Relaxed structures from a DFT study of a Si dangling bond (backed by two C and one O) near the interface of SiO2 on 3C-SiC(001)

They can include metastable forms and reference structures, such as a clean host or a free molecule. Learned potentials proposed many of the starting structures, and made any amorphous part.

A reaction's end (C78H5O73Si115, net moment 1 μB), relaxed in r2SCAN:
271
Lattice="11.1075 0 0 0 11.1075 0 -0.1106 0.0159 25.7535" pbc="T T T"
O 9.468 7.994 0.009
O 4.943 9.202 0.016
Si 0.572 4.38 0.495
Si 7.893 4.891 0.55
Si 3.505 5.713 0.48
Si 5.772 7.93 0.597
Si 8.609 9.25 0.595
Si 2.715 1.567 0.665
Si 10.99 0.107 0.814
Si 6.668 1.004 0.753
Si 9.386 2.441 0.816
Si 5.16 3.362 0.826
Si 10.234 6.854 0.831
Si 1.488 8.867 0.757
Si 4.192 10.297 0.897
C 2.073 5.065 1.557
C 4.607 6.842 1.605
C 6.474 4.299 1.732
C 7.2 8.568 1.666
C 1.268 0.942 1.76
C 8.045 1.683 1.847
C 3.825 2.527 1.821
C 10.645 3.429 1.766
C 8.922 5.937 1.761
C 0.403 7.761 1.809
C 9.709 10.263 1.776
C 5.504 0.048 1.877
C 2.872 9.45 1.865
Si 2.921 3.841 2.795
Si 5.531 5.587 2.762
Si 1.271 6.404 2.776
Si 8.034 7.251 2.796
Si 3.756 8.097 2.812
Si 8.881 0.408 2.899
Si 0.416 2.194 2.86
Si 7.252 3.016 2.895
Si 9.787 4.694 2.871
Si 10.6 9.001 2.889
Si 6.379 9.836 2.856
Si 2.068 10.746 2.92
Si 4.657 1.3 2.952
C 10.213 1.299 3.933
C 4.227 4.723 3.869
C 11.085 5.568 3.91
C 6.768 6.432 3.91
C 2.517 7.239 3.916
C 9.317 8.111 3.924
C 5.068 8.96 3.907
C 3.36 0.454 4.004
C 5.949 2.174 3.983
C 1.674 3.029 3.956
C 8.52 3.86 3.977
C 0.777 9.866 3.965
C 7.628 10.666 3.987
Si 11.047 0.03 5.049
Si 9.366 2.573 5.044
Si 5.072 3.457 5.021
Si 0.815 4.298 5.032
Si 7.638 5.153 5.021
Si 3.377 5.982 5.004
Si 10.206 6.843 5.005
Si 5.921 7.698 5.016
Si 1.654 8.548 5.008
Si 8.485 9.389 5.045
Si 4.221 10.248 5.032
Si 6.787 0.864 5.053
Si 2.512 1.745 5.06
C 5.5 0.003 6.128
C 1.226 0.882 6.137
C 8.079 1.716 6.124
C 3.799 2.595 6.129
C 10.643 3.437 6.131
C 6.355 4.303 6.109
C 2.096 5.145 6.115
C 8.926 5.998 6.114
C 4.642 6.846 6.107
C 0.374 7.7 6.099
C 7.203 8.541 6.128
C 2.932 9.402 6.112
C 9.773 10.258 6.12
Si 8.927 0.431 7.207
Si 4.649 1.297 7.211
Si 0.379 2.155 7.229
Si 7.216 3.008 7.191
Si 2.94 3.868 7.215
Si 9.778 4.717 7.213
Si 5.497 5.574 7.199
Si 1.231 6.426 7.197
Si 8.072 7.272 7.216
Si 3.783 8.126 7.202
Si 10.637 8.982 7.2
Si 6.36 9.831 7.217
Si 2.077 10.694 7.211
C 3.355 0.446 8.306
C 10.201 1.28 8.302
C 5.945 2.152 8.281
C 1.661 3.018 8.316
C 8.493 3.848 8.293
C 4.218 4.725 8.291
C 11.065 5.578 8.302
C 6.778 6.411 8.292
C 2.494 7.289 8.292
C 9.37 8.133 8.3
C 5.064 8.98 8.298
C 0.795 9.838 8.301
C 7.66 10.682 8.295
Si 6.814 0.867 9.363
Si 2.508 1.736 9.406
Si 9.347 2.556 9.383
Si 5.085 3.438 9.362
Si 0.803 4.3 9.403
Si 7.63 5.126 9.374
Si 3.344 6.007 9.369
Si 10.223 6.862 9.402
Si 5.925 7.694 9.374
Si 1.639 8.564 9.4
Si 8.528 9.413 9.397
Si 4.208 10.266 9.386
Si 11.045 11.108 9.406
C 5.526 0.024 10.417
C 8.924 5.982 10.431
C 4.613 6.847 10.45
C 7.243 8.534 10.431
C 1.198 0.871 10.485
C 8.092 1.688 10.49
C 3.819 2.615 10.463
C 10.62 3.41 10.464
C 6.353 4.258 10.475
C 2.074 5.19 10.49
C 0.385 7.736 10.541
C 2.903 9.414 10.493
C 9.794 10.258 10.551
Si 4.694 1.308 11.502
Si 2.952 3.921 11.544
Si 9.746 4.691 11.506
Si 5.472 5.569 11.519
Si 8.09 7.244 11.522
Si 6.386 9.83 11.459
Si 0.359 2.152 11.586
Si 7.231 2.953 11.563
Si 1.217 6.454 11.642
Si 3.764 8.117 11.558
Si 2.054 10.724 11.575
Si 8.94 0.432 11.656
Si 10.643 8.991 11.699
C 3.398 0.488 12.53
C 6.767 6.414 12.538
C 5.099 9.002 12.496
C 1.697 3.024 12.566
C 8.469 3.849 12.619
C 10.992 5.539 12.593
C 7.625 10.614 12.628
C 5.981 2.093 12.69
C 4.206 4.767 12.692
C 9.35 8.039 12.733
C 10.181 1.334 12.835
C 2.498 7.291 12.83
C 0.802 9.923 12.831
Si 5.984 7.758 13.54
Si 4.244 10.288 13.511
Si 2.669 1.823 13.604
Si 0.778 4.26 13.596
Si 7.485 5.079 13.617
Si 6.634 0.619 13.734
Si 5.085 3.432 13.665
Si 9.422 2.8 13.84
Si 9.956 6.556 13.772
Si 8.364 9.273 13.75
Si 3.611 6.145 13.901
Si 1.86 8.768 13.875
Si 0.197 0.275 13.967
O 3.857 2.626 14.437
O 6.279 4.284 14.437
O 4.877 7.035 14.43
O 3.177 9.543 14.434
O 5.326 11.036 14.422
O 1.55 1.065 14.485
O 10.742 3.512 14.455
H 1.704 4.883 14.498
O 8.631 5.852 14.46
O 7.094 8.501 14.465
H 9.218 9.765 14.817
O 7.528 0.6 15.078
O 10.862 6.58 15.102
O 8.544 2.788 15.227
O 1.175 8.588 15.326
O 3.201 5.734 15.423
O 10.661 0.064 15.46
Si 7.891 1.673 16.212
Si 0.44 7.492 16.224
Si 10.558 0.758 16.93
Si 2.65 5.576 16.924
O 6.563 2.05 17.04
O 0.206 2.184 16.96
O 2.097 4.062 16.959
H 5.922 9.606 16.965
O 1.436 6.626 17.147
O 10.45 8.181 17.145
O 8.988 1.062 17.206
H 8.645 4.468 17.256
Si 1.168 3.105 17.857
O 5.936 9.57 17.924
O 5.701 4.266 17.962
O 3.703 5.874 18.113
O -0.029 10.913 18.124
O 6.103 6.912 18.191
Si 6.073 2.76 18.412
O 8.251 8.35 18.411
O 2.14 2.052 18.607
Si 5.221 5.647 18.642
Si 9.766 7.885 18.574
Si 6.67 8.347 18.682
O 0.319 4.083 18.832
O 9.816 6.291 18.883
O 4.782 2.032 19.116
O 7.358 2.8 19.394
Si 10.613 10.465 19.612
Si 3.278 2.184 19.738
Si 10.541 5.102 19.715
O 10.541 8.831 19.66
O 9.109 10.991 19.867
O 5.433 5.488 20.238
O 3.117 3.671 20.33
O 6.445 8.565 20.275
O 9.446 4.158 20.445
O 0.451 0.064 20.718
Si 8.166 3.208 20.736
O 0.371 5.94 20.737
O 6.669 0.024 20.873
O 2.853 1.19 20.948
O 2.043 8.242 20.869
O 4.306 9.754 21.114
Si 8.256 0.277 21.172
Si 5.909 9.735 21.259
Si 1.528 6.794 21.441
O 8.566 1.834 21.498
O 2.882 5.917 21.461
O 7.177 4.03 21.69
Si 5.904 4.999 21.705
Si 1.586 0.556 21.764
Si 3.181 4.376 21.777
Si 3.015 9.135 21.855
O 4.666 4.201 22.375
O 8.714 10.392 22.395
O 2.154 10.345 22.491
O 6.288 6.257 22.605
O 2.097 3.839 22.82
O 6.327 9.482 22.814
O 0.992 1.553 22.92
O 1.123 7.032 23.005
O 3.473 8.177 23.08
O 8.203 7.804 23.323
Si 7.864 9.395 23.359
Si 1.449 2.811 23.861
Si 7.107 6.738 23.887
Si 2.385 7.37 23.968
O 2.969 6.079 24.7
O 0.38 3.58 24.81
O 7.712 5.585 24.825
O 6.06 7.363 24.922
O 8.084 9.876 24.889
O 2.471 2.404 25.035
O 2 8.234 25.226
H 7.045 0.24 25.409
O 3.329 0.288 25.748
O 10.057 1.271 25.736
O 5.767 2.224 25.714
O 8.51 3.564 25.703
O 4.344 4.512 25.716
O 10.885 5.773 25.69
O 0.528 10.071 25.748

A reaction's end (C78H5O73Si115, net moment 1 μB), relaxed in HSE06:
271
Lattice="11.1075 0 0 0 11.1075 0 -0.1106 0.0159 25.7535" pbc="T T T"
O 3.475 0.247 0.012
O 10.189 1.237 0.011
O 9.5 7.981 0.043
O 4.976 9.166 0.016
O 0.652 10.05 0.017
Si 0.602 4.348 0.515
Si 3.522 5.68 0.54
Si 7.936 4.878 0.565
Si 5.812 7.894 0.582
Si 8.638 9.234 0.621
Si 2.752 1.539 0.685
Si 1.516 8.846 0.729
Si 11.012 0.095 0.842
Si 6.692 0.994 0.764
Si 9.409 2.424 0.836
Si 5.185 3.349 0.846
Si 10.266 6.829 0.847
Si 4.229 10.264 0.9
C 2.094 5.029 1.597
C 4.642 6.818 1.613
C 6.508 4.287 1.741
C 7.226 8.538 1.674
C 1.3 0.923 1.775
C 3.855 2.506 1.84
C 10.671 3.407 1.784
C 8.956 5.916 1.781
C 0.445 7.736 1.806
C 9.735 10.245 1.798
C 5.535 0.022 1.881
C 8.069 1.665 1.862
C 2.9 9.416 1.853
Si 2.947 3.813 2.817
Si 5.563 5.568 2.772
Si 1.3 6.379 2.788
Si 8.063 7.23 2.805
Si 3.787 8.074 2.813
Si 8.905 0.389 2.913
Si 0.444 2.172 2.874
Si 7.279 3 2.905
Si 9.817 4.673 2.887
Si 10.636 8.977 2.891
Si 6.407 9.81 2.859
Si 2.099 10.717 2.917
Si 4.688 1.275 2.959
C 10.24 1.279 3.94
C 4.257 4.703 3.877
C 0.006 5.55 3.92
C 6.797 6.412 3.918
C 2.548 7.218 3.919
C 9.348 8.09 3.926
C 5.093 8.939 3.908
C 3.388 0.427 4.004
C 5.977 2.154 3.987
C 1.7 3.004 3.971
C 8.547 3.842 3.987
C 0.809 9.843 3.966
C 7.653 10.643 3.992
Si 11.077 0.009 5.049
Si 9.393 2.554 5.048
Si 5.1 3.436 5.024
Si 0.842 4.279 5.038
Si 7.665 5.135 5.027
Si 3.406 5.963 5.008
Si 10.232 6.824 5.01
Si 5.948 7.679 5.018
Si 1.683 8.527 5.009
Si 8.514 9.368 5.045
Si 4.248 10.226 5.033
Si 6.814 0.844 5.055
Si 2.54 1.719 5.063
C 1.253 0.861 6.136
C 8.105 1.697 6.123
C 3.827 2.575 6.128
C 10.668 3.42 6.132
C 6.382 4.284 6.111
C 2.123 5.128 6.116
C 8.951 5.981 6.115
C 4.669 6.828 6.106
C 0.401 7.683 6.098
C 7.229 8.523 6.125
C 2.958 9.382 6.111
C 9.8 10.24 6.116
C 5.525 11.091 6.127
Si 8.954 0.412 7.202
Si 4.676 1.277 7.208
Si 0.405 2.138 7.225
Si 7.243 2.989 7.19
Si 2.967 3.85 7.21
Si 9.803 4.701 7.212
Si 5.523 5.557 7.196
Si 1.256 6.409 7.195
Si 8.097 7.257 7.214
Si 3.809 8.107 7.199
Si 10.661 8.966 7.196
Si 6.386 9.812 7.213
Si 2.104 10.675 7.207
C 3.381 0.428 8.298
C 10.226 1.264 8.293
C 5.973 2.131 8.276
C 1.687 3.003 8.306
C 8.519 3.832 8.289
C 4.244 4.708 8.284
C -0.02 5.564 8.298
C 6.802 6.396 8.286
C 2.518 7.273 8.286
C 9.392 8.12 8.293
C 5.09 8.962 8.291
C 0.818 9.824 8.293
C 7.685 10.663 8.288
Si 5.113 3.421 9.349
Si 6.842 0.845 9.355
Si 2.533 1.72 9.39
Si 9.375 2.54 9.374
Si 0.829 4.286 9.392
Si 7.654 5.113 9.367
Si 3.368 5.99 9.359
Si 10.243 6.852 9.393
Si 5.948 7.677 9.368
Si 1.66 8.55 9.388
Si 8.55 9.398 9.391
Si 4.233 10.246 9.376
Si -0.04 11.095 9.397
C 3.846 2.594 10.441
C 8.943 5.974 10.421
C 4.634 6.831 10.44
C 7.266 8.517 10.427
C 5.554 11.104 10.405
C 1.221 0.865 10.466
C 8.122 1.671 10.477
C 10.648 3.399 10.453
C 6.377 4.244 10.462
C 2.097 5.176 10.479
C 0.4 7.731 10.522
C 2.924 9.4 10.478
C 9.813 10.249 10.542
Si 4.724 1.288 11.474
Si 7.263 2.94 11.539
Si 2.983 3.899 11.519
Si 9.773 4.684 11.488
Si 5.491 5.552 11.508
Si 8.106 7.232 11.523
Si 3.778 8.101 11.543
Si 6.405 9.804 11.458
Si 2.074 10.717 11.55
Si 0.384 2.143 11.576
Si 1.236 6.452 11.618
Si 8.963 0.422 11.652
Si 10.659 8.984 11.684
C 3.432 0.462 12.499
C 1.741 2.998 12.546
C 6.777 6.396 12.536
C 5.114 8.967 12.494
C 6.013 2.076 12.649
C 8.5 3.844 12.589
C 11.016 5.547 12.566
C 7.644 10.597 12.623
C 4.223 4.743 12.667
C 9.369 8.032 12.732
C 10.209 1.343 12.827
C 2.501 7.294 12.798
C 0.812 9.937 12.793
Si 4.266 10.264 13.493
Si 2.715 1.792 13.574
Si 5.125 3.411 13.619
Si 0.871 4.295 13.554
Si 7.518 5.063 13.595
Si 5.959 7.706 13.556
Si 6.65 0.617 13.709
Si 8.358 9.249 13.748
Si 9.476 2.831 13.812
Si 9.988 6.546 13.76
Si 1.862 8.786 13.823
Si 3.546 6.091 13.867
Si 0.213 0.286 13.966
O 1.61 1.004 14.448
O 3.934 2.568 14.389
O 10.802 3.562 14.402
O 6.311 4.258 14.4
O 8.665 5.836 14.437
O 4.829 6.962 14.427
O 3.19 9.521 14.412
O 5.355 11.012 14.397
O 7.087 8.464 14.452
H 9.2 9.771 14.822
O 7.542 0.682 15.046
O 10.912 6.573 15.087
O 8.608 2.857 15.202
O 1.079 8.688 15.23
H 2.124 3.497 15.273
O 2.994 5.627 15.345
H 1.567 3.015 15.388
O 10.672 0.21 15.482
Si 7.893 1.769 16.167
Si 0.416 7.586 16.17
O 6.541 2.181 16.939
Si 2.625 5.737 16.928
Si 10.552 0.893 16.961
H 5.692 9.599 16.99
O 0.234 2.309 17.089
O 1.496 6.872 17.116
O 10.388 8.228 17.071
O 8.976 1.194 17.199
O 1.987 4.326 17.33
O 5.713 9.51 17.943
O 3.806 6.105 17.953
Si 1.021 3.303 18.095
O 5.595 4.279 18.098
O 6.266 6.887 18.174
O -0.079 11.028 18.157
O 8.19 8.598 18.256
Si 5.971 2.733 18.354
Si 9.654 7.999 18.483
Si 5.229 5.749 18.636
Si 6.646 8.393 18.637
O 9.577 6.409 18.815
O 4.658 1.903 18.887
O 1.984 2.351 18.958
O -0.001 4.181 18.988
O 7.231 2.681 19.36
O 10.443 8.903 19.59
Si 10.554 10.532 19.628
Si 3.325 2.119 19.813
Si 10.184 5.251 19.778
O 9.079 11.104 19.937
O 6.501 8.578 20.242
O 5.291 5.759 20.254
O 9.02 4.357 20.471
Si 7.873 3.234 20.735
O 3.669 3.424 20.671
O 0.429 0.017 20.763
O -0.083 6.141 20.837
O 2.879 1.002 20.897
O 1.952 8.139 20.886
O 6.611 11.116 20.92
O 2.411 5.613 21.022
O 4.308 9.59 21.122
Si 8.181 0.35 21.222
Si 5.912 9.678 21.27
Si 1.306 6.72 21.399
O 8.396 1.927 21.542
O 6.685 3.898 21.58
Si 5.777 5.217 21.701
Si 1.614 0.455 21.772
Si 3.135 4.419 21.805
Si 2.989 8.998 21.833
O 6.624 6.292 22.509
O 2.161 10.225 22.484
O 8.678 10.5 22.456
O 4.457 4.908 22.573
O 2.103 3.799 22.846
O 6.362 9.419 22.815
O 1.083 1.484 22.935
O 1.132 6.85 23.011
O 3.454 7.99 23.015
O 8.328 7.871 23.386
Si 7.892 9.433 23.393
Si 1.485 2.756 23.884
Si 7.248 6.763 23.898
Si 2.354 7.288 23.971
O 0.42 3.529 24.841
O 2.896 6.056 24.808
O 7.807 5.6 24.851
O 6.125 7.335 24.9
O 8.094 9.885 24.935
O 2.513 2.371 25.055
O 1.966 8.286 25.126
H 7.071 0.254 25.405
O 5.788 2.215 25.733
O 8.533 3.543 25.72
O 4.362 4.5 25.744
O 10.913 5.738 25.713

A reaction's end (C78H5O73Si115, net moment 1 μB), relaxed in HSE06:
271
Lattice="11.1075 0 0 0 11.1075 0 -0.1106 0.0159 25.7535" pbc="T T T"
O 3.443 0.259 0.017
O 10.168 1.249 0.008
O 9.467 7.987 0.033
O 4.943 9.189 0.039
O 0.635 10.052 0.019
Si 0.574 4.372 0.507
Si 3.506 5.705 0.503
Si 7.896 4.88 0.567
Si 5.776 7.921 0.613
Si 8.608 9.243 0.612
Si 2.716 1.552 0.681
Si 10.988 0.101 0.838
Si 6.668 0.996 0.772
Si 9.386 2.434 0.835
Si 5.159 3.352 0.842
Si 10.233 6.845 0.849
Si 1.484 8.861 0.772
Si 4.194 10.285 0.917
C 2.071 5.057 1.571
C 4.609 6.832 1.619
C 6.475 4.292 1.743
C 7.201 8.559 1.681
C 1.269 0.933 1.776
C 3.823 2.517 1.834
C 10.648 3.422 1.778
C 8.921 5.928 1.776
C 0.403 7.752 1.824
C 9.706 10.255 1.792
C 5.505 0.039 1.892
C 8.044 1.677 1.862
C 2.871 9.438 1.879
Si 2.92 3.833 2.804
Si 5.531 5.579 2.771
Si 1.271 6.394 2.785
Si 8.034 7.244 2.806
Si 3.757 8.086 2.822
Si 8.88 0.401 2.911
Si 0.417 2.186 2.871
Si 7.251 3.01 2.905
Si 9.788 4.686 2.881
Si 10.599 8.992 2.899
Si 6.38 9.827 2.866
Si 2.068 10.737 2.93
Si 4.657 1.292 2.962
C 10.213 1.292 3.938
C 4.227 4.715 3.874
C 11.086 5.561 3.916
C 6.767 6.424 3.916
C 2.517 7.229 3.922
C 9.316 8.102 3.93
C 5.067 8.951 3.913
C 3.36 0.446 4.011
C 5.948 2.167 3.989
C 1.674 3.021 3.963
C 8.52 3.853 3.984
C 0.777 9.858 3.971
C 7.628 10.658 3.995
Si 9.366 2.566 5.046
Si 5.071 3.45 5.023
Si 0.814 4.291 5.035
Si 7.638 5.146 5.024
Si 3.377 5.973 5.007
Si 10.205 6.834 5.008
Si 5.921 7.69 5.019
Si 1.654 8.539 5.01
Si 8.485 9.38 5.049
Si 4.221 10.239 5.034
Si 11.047 0.023 5.051
Si 6.786 0.857 5.056
Si 2.512 1.737 5.063
C 1.226 0.874 6.135
C 8.078 1.708 6.121
C 3.799 2.588 6.128
C 10.643 3.43 6.129
C 6.355 4.296 6.108
C 2.096 5.137 6.114
C 8.925 5.991 6.113
C 4.641 6.839 6.105
C 0.374 7.693 6.097
C 7.202 8.533 6.127
C 2.931 9.394 6.11
C 9.773 10.25 6.117
C 5.498 11.102 6.127
Si 8.927 0.423 7.201
Si 4.648 1.288 7.206
Si 0.379 2.148 7.224
Si 7.216 3.001 7.185
Si 2.939 3.86 7.21
Si 9.777 4.71 7.208
Si 5.497 5.567 7.193
Si 1.231 6.419 7.192
Si 8.072 7.265 7.212
Si 3.782 8.118 7.197
Si 10.636 8.975 7.194
Si 6.359 9.822 7.212
Si 2.077 10.686 7.206
C 3.354 0.438 8.298
C 10.201 1.272 8.291
C 5.945 2.144 8.271
C 1.661 3.01 8.308
C 8.492 3.841 8.283
C 4.217 4.718 8.281
C 11.064 5.571 8.294
C 6.776 6.405 8.283
C 2.493 7.282 8.283
C 9.37 8.127 8.291
C 5.063 8.973 8.289
C 0.795 9.831 8.292
C 7.659 10.674 8.285
Si 6.814 0.858 9.349
Si 5.085 3.43 9.347
Si 2.507 1.728 9.394
Si 9.347 2.548 9.368
Si 0.803 4.293 9.391
Si 7.628 5.12 9.361
Si 3.342 6 9.356
Si 10.223 6.856 9.39
Si 5.924 7.687 9.363
Si 1.637 8.557 9.388
Si 8.528 9.407 9.385
Si 4.206 10.257 9.375
Si 11.044 11.101 9.394
C 5.526 0.015 10.399
C 3.82 2.607 10.444
C 10.618 3.403 10.446
C 8.921 5.976 10.411
C 4.611 6.84 10.434
C 7.243 8.528 10.416
C 1.196 0.865 10.469
C 8.094 1.68 10.471
C 6.352 4.251 10.457
C 2.073 5.185 10.473
C 0.383 7.731 10.524
C 2.901 9.407 10.479
C 9.793 10.252 10.537
Si 6.385 9.823 11.44
Si 4.694 1.3 11.479
Si 7.231 2.945 11.537
Si 2.954 3.914 11.519
Si 9.743 4.686 11.482
Si 5.471 5.561 11.498
Si 8.089 7.239 11.504
Si 3.761 8.108 11.541
Si 8.94 0.428 11.639
Si 0.356 2.145 11.566
Si 1.214 6.447 11.623
Si 2.052 10.718 11.557
Si 10.642 8.983 11.678
C 3.397 0.483 12.504
C 1.701 3.015 12.534
C 6.764 6.407 12.514
C 5.097 8.993 12.473
C 8.467 3.842 12.589
C 10.986 5.532 12.561
C 7.625 10.608 12.607
C 5.986 2.082 12.657
C 4.206 4.756 12.667
C 9.35 8.032 12.712
C 10.181 1.334 12.818
C 2.497 7.284 12.808
C 0.797 9.917 12.804
Si 5.978 7.748 13.517
Si 4.243 10.282 13.482
Si 2.669 1.82 13.583
Si 5.096 3.421 13.626
Si 0.793 4.256 13.565
Si 7.487 5.072 13.586
Si 6.63 0.615 13.707
Si 9.956 6.545 13.745
Si 8.359 9.266 13.723
Si 9.421 2.806 13.813
Si 1.86 8.766 13.842
Si 0.195 0.267 13.944
Si 3.606 6.126 13.879
O 1.563 1.027 14.447
O 3.891 2.594 14.399
O 10.732 3.541 14.417
O 6.283 4.274 14.399
H 1.715 5.026 14.374
O 8.63 5.844 14.428
O 4.867 7.025 14.402
O 7.091 8.492 14.435
O 3.176 9.535 14.403
O 5.327 11.025 14.39
H 9.21 9.773 14.788
O 7.516 0.621 15.053
H 1.825 3.352 15.086
O 10.861 6.578 15.076
O 8.554 2.8 15.204
O 1.162 8.593 15.286
O 10.664 0.085 15.445
O 3.222 5.68 15.405
Si 7.894 1.689 16.184
Si 0.445 7.493 16.189
Si 10.564 0.779 16.915
Si 2.681 5.598 16.917
H 5.925 9.568 16.949
O 6.578 2.074 17.026
O 0.228 2.2 16.968
O 2.11 4.096 17.035
O 1.472 6.654 17.099
O 10.46 8.162 17.128
O 8.996 1.088 17.177
Si 1.168 3.115 17.895
O 5.94 9.546 17.906
O 5.703 4.265 17.991
O 3.739 5.913 18.093
O -0.043 10.934 18.116
O 6.147 6.898 18.203
Si 6.081 2.754 18.408
O 8.268 8.36 18.405
O 2.143 2.061 18.631
Si 9.779 7.883 18.559
Si 5.239 5.656 18.654
Si 6.689 8.345 18.678
O 0.3 4.074 18.866
O 9.822 6.292 18.877
O 4.79 2.015 19.098
O 7.365 2.788 19.387
O 10.557 8.838 19.633
Si 10.618 10.471 19.605
Si 3.298 2.168 19.745
Si 10.524 5.108 19.732
O 9.118 10.987 19.891
O 5.425 5.512 20.254
O 6.46 8.572 20.266
O 3.161 3.645 20.359
O 9.42 4.172 20.452
O 0.466 0.061 20.706
Si 8.155 3.203 20.736
O 0.343 5.947 20.759
O 6.677 0.014 20.894
O 2.87 1.166 20.943
O 2.039 8.224 20.888
O 4.316 9.723 21.132
Si 8.261 0.273 21.19
Si 5.92 9.722 21.267
O 8.561 1.834 21.502
O 2.856 5.893 21.455
Si 1.515 6.782 21.459
O 7.152 4.013 21.678
Si 5.906 5.013 21.714
Si 1.597 0.547 21.758
Si 3.19 4.368 21.794
Si 3.016 9.118 21.864
O 4.67 4.238 22.404
O 8.718 10.398 22.419
O 2.158 10.336 22.485
O 6.33 6.256 22.613
O 2.115 3.821 22.838
O 6.344 9.463 22.817
O 1.006 1.548 22.912
O 1.122 7.013 23.024
O 3.46 8.163 23.093
O 8.222 7.803 23.35
Si 7.875 9.391 23.377
Si 1.454 2.796 23.871
Si 7.128 6.735 23.909
Si 2.377 7.362 23.987
O 2.972 6.086 24.73
O 0.395 3.577 24.821
O 7.716 5.577 24.847
O 6.078 7.362 24.94
O 8.082 9.871 24.908
O 2.461 2.373 25.048
O 1.978 8.234 25.231
H 7.053 0.229 25.432
O 5.768 2.215 25.734
O 8.51 3.555 25.722
O 4.337 4.501 25.739
O 10.883 5.763 25.712
